DFT results

Task: estimate the DFT-r2SCAN result for Zr9Co7In14 (space group Fm-3m).
Answer: heat of formation -0.34 eV atom⁻¹

Q: What does r²SCAN+rVV10 give for CsTlZnCl$_{4}$ (space group P2$_{1}$/m)?
A: The heat of formation is -1.70 eV atom⁻¹.

Task: estimate the DFT-r2SCAN result for CeBeGeH (space group P4/nmm).
Answer: heat of formation -0.61 eV atom⁻¹

Q: What does DFT-r2SCAN give for BaMn2FeH8 (space group P-3)?
A: The heat of formation is -0.30 eV atom⁻¹.

Task: estimate the r²SCAN+rVV10 result for RaTe$_{3}$ (space group P$\bar{4}$2$_{1}$m).
Answer: heat of formation -1.05 eV atom⁻¹

Task: estimate the DFT-r2SCAN result for La$_{2}$NiPt$_{3}$P$_{4}$ (space group P$\bar{4}$m2).
Answer: heat of formation -1.11 eV atom⁻¹

Task: estimate the DFT-r2SCAN result for CaMg2S3 (space group P-3m1).
Answer: heat of formation -1.91 eV atom⁻¹

Task: estimate the r²SCAN+rVV10 result for Ba$_{5}$PtSb$_{2}$ (space group Pnma).
Answer: heat of formation -1.08 eV atom⁻¹

Q: What does DFT-r2SCAN give for Li$_{3}$TmAs$_{2}$ (space group P$\bar{3}$m1)?
A: The heat of formation is -1.14 eV atom⁻¹.

Task: estimate the DFT-r2SCAN result for CoRuS$_{4}$ (space group P2$_{1}$/c).
Answer: heat of formation -0.57 eV atom⁻¹

Task: estimate the DFT-r2SCAN result for Na$_{2}$BeH$_{4}$ (space group Pnma).
Answer: heat of formation -0.31 eV atom⁻¹

Task: estimate the DFT-r2SCAN result for Ba$_{2}$Mg$_{3}$Zn (space group R$\bar{3}$m).
Answer: heat of formation -0.07 eV atom⁻¹

Task: estimate the r²SCAN+U result for Ni2FeNbO6 (space group R3).
Answer: heat of formation -1.96 eV atom⁻¹

Task: estimate the r²SCAN+U result for Na$_{2}$Fe$_{3}$F$_{8}$ (space group C2/m).
Answer: heat of formation -2.65 eV atom⁻¹

Q: What does DFT-r2SCAN give for CaPt$_{3}$O$_{4}$ (space group Pm$\bar{3}$n)?
A: The heat of formation is -1.24 eV atom⁻¹.

Task: estimate the DFT-r2SCAN result for Tb4IrIn (space group F-43m).
Answer: heat of formation -0.68 eV atom⁻¹

Q: What does DFT-r2SCAN give for NiRh2 (space group Pmmm)?
A: The heat of formation is 0.04 eV atom⁻¹.

Task: estimate the DFT-r2SCAN result for Li$_{3}$MnTi$_{2}$Se$_{6}$ (space group P$\bar{1}$).
Answer: heat of formation -1.30 eV atom⁻¹

Task: estimate the r²SCAN+rVV10 result for KTlIn$_{2}$Te$_{4}$ (space group I422).
Answer: heat of formation -0.68 eV atom⁻¹

Task: estimate the DFT-r2SCAN result for Y$_{2}$RhAl$_{4}$Ge$_{2}$ (space group I4/mmm).
Answer: heat of formation -0.83 eV atom⁻¹

Task: estimate the DFT-r2SCAN result for BaLa14Y (space group Amm2).
Answer: heat of formation 0.04 eV atom⁻¹

Task: estimate the DFT-r2SCAN result for Ba$_{7}$Sc(BO$_{3}$)$_{6}$ (space group R$\bar{3}$).
Answer: heat of formation -3.03 eV atom⁻¹

Task: estimate the DFT-r2SCAN result for Ho$_{2}$In (space group P6$_{3}$/mmc).
Answer: heat of formation -0.48 eV atom⁻¹

Q: What does DFT-r2SCAN give for AgMnS$_{2}$ (space group P$\bar{1}$)?
A: The heat of formation is -0.62 eV atom⁻¹.